Calculated properties

We ran DFT (r2SCAN) on Cu$_{2}$CdSiTeSe$_{3}$ [Cm] (temp. 300 K) and found that its 50% quantile of the κ$_{L}$-weighted phonon frequency distribution for a 100 nm grain size is 35 cm-1 and its 90% quantile of the κ$_{L}$-weighted phonon frequency distribution for a 100 nm grain size is 77 cm-1.
When BaIn$_{2}$Si$_{3}$O$_{10}$ [P2$_{1}$/m] (temp. 600 K) is calculated with DFT (r2SCAN), the 50% quantile of the κ$_{L}$-weighted phonon frequency distribution for a 100 nm grain size is 62 cm-1 and the 90% quantile of the κ$_{L}$-weighted phonon frequency distribution for a 100 nm grain size is 304 cm-1.
We ran DFT (r2SCAN) on Rb2Ti(IO3)6 [R-3] (at 300 K) and found that its 50% quantile of the κ$_{L}$-weighted phonon frequency distribution for a 100 nm grain size is 40 cm-1 and its 90% quantile of the κ$_{L}$-weighted phonon frequency distribution for a 100 nm grain size is 259 cm-1.
We ran DFT (r2SCAN) on Zr$_{2}$Te (zirconium telluride) [Pnma] (temp. 300 K) and found that its 50% quantile of the κ$_{L}$-weighted phonon frequency distribution for a 100 nm grain size is 66 cm-1 and its 90% quantile of the κ$_{L}$-weighted phonon frequency distribution for a 100 nm grain size is 131 cm-1.
When MnAlCr4S8 [F-43m] (at 600 K) is calculated with DFT (r2SCAN), the 50% quantile of the κ$_{L}$-weighted phonon frequency distribution for a 100 nm grain size is 73 cm-1 and the 90% quantile of the κ$_{L}$-weighted phonon frequency distribution for a 100 nm grain size is 197 cm-1.
We ran r2SCAN+rVV10 on YPSe2S2 [P-1] (at 300 K) and found that its 50% quantile of the κ$_{L}$-weighted phonon frequency distribution for a 100 nm grain size is 39 cm-1 and its 90% quantile of the κ$_{L}$-weighted phonon frequency distribution for a 100 nm grain size is 116 cm-1.
When TbSF [P4/nmm] (at 300 K) is calculated with DFT (r2SCAN), the 50% quantile of the κ$_{L}$-weighted phonon frequency distribution for a 100 nm grain size is 83 cm-1 and the 90% quantile of the κ$_{L}$-weighted phonon frequency distribution for a 100 nm grain size is 245 cm-1.
We ran DFT (r2SCAN) on RhSnTe (rhodium tin telluride) [P2$_{1}$/c] (temp. 600 K) and found that its 50% quantile of the κ$_{L}$-weighted phonon frequency distribution for a 100 nm grain size is 64 cm-1 and its 90% quantile of the κ$_{L}$-weighted phonon frequency distribution for a 100 nm grain size is 134 cm-1.
We ran r2SCAN+rVV10 on Mg$_{2}$HgSe$_{3}$ (magnesium mercury selenide) [Cc] (temp. 300 K) and found that its 50% quantile of the κ$_{L}$-weighted phonon frequency distribution for a 100 nm grain size is 51 cm-1 and its 90% quantile of the κ$_{L}$-weighted phonon frequency distribution for a 100 nm grain size is 105 cm-1.
When CsPrZnTe$_{3}$ (cesium praseodymium zinc telluride) [Cmcm] (temp. 300 K) is calculated with r2SCAN+rVV10, the 50% quantile of the κ$_{L}$-weighted phonon frequency distribution for a 100 nm grain size is 34 cm-1 and the 90% quantile of the κ$_{L}$-weighted phonon frequency distribution for a 100 nm grain size is 109 cm-1.
When CsDyS2 [P63/mmc] (at 600 K) is calculated with r2SCAN+rVV10, the 50% quantile of the κ$_{L}$-weighted phonon frequency distribution for a 100 nm grain size is 57 cm-1 and the 90% quantile of the κ$_{L}$-weighted phonon frequency distribution for a 100 nm grain size is 112 cm-1.
We ran r2SCAN+rVV10 on InGa4Sb5 [R3m] (at 300 K) and found that its 50% quantile of the κ$_{L}$-weighted phonon frequency distribution for a 100 nm grain size is 56 cm-1 and its 90% quantile of the κ$_{L}$-weighted phonon frequency distribution for a 100 nm grain size is 117 cm-1.
When HgCdTeSe [R3m] (temp. 300 K) is calculated with r2SCAN+rVV10, the 50% quantile of the κ$_{L}$-weighted phonon frequency distribution for a 100 nm grain size is 41 cm-1 and the 90% quantile of the κ$_{L}$-weighted phonon frequency distribution for a 100 nm grain size is 88 cm-1.
We ran DFT (r2SCAN) on Ge$_{2}$B$_{2}$O$_{5}$ [P1] (temp. 300 K) and found that its 50% quantile of the κ$_{L}$-weighted phonon frequency distribution for a 100 nm grain size is 50 cm-1 and its 90% quantile of the κ$_{L}$-weighted phonon frequency distribution for a 100 nm grain size is 168 cm-1.
We ran DFT (r2SCAN) on double perovskite strontium yttrium niobate (temp. 300 K) and found that its 50% quantile of the κ$_{L}$-weighted phonon frequency distribution for a 100 nm grain size is 75 cm-1 and its 90% quantile of the κ$_{L}$-weighted phonon frequency distribution for a 100 nm grain size is 230 cm-1.
When MgNiGeO$_{4}$ [Imma] (temp. 600 K) is calculated with r2SCAN+U, the 50% quantile of the κ$_{L}$-weighted phonon frequency distribution for a 100 nm grain size is 123 cm-1 and the 90% quantile of the κ$_{L}$-weighted phonon frequency distribution for a 100 nm grain size is 296 cm-1.